DFT results

1. tetragonal Hf2TaNi9 (P4/mmm): DFT (r2SCAN) states at the Fermi level per eV per atom of its element (Hf 5d) 0.44, states at the Fermi level per eV per atom of its element (Ta 5d) 2.37, states at the Fermi level per eV per atom of its element (Ni 3d) 0.52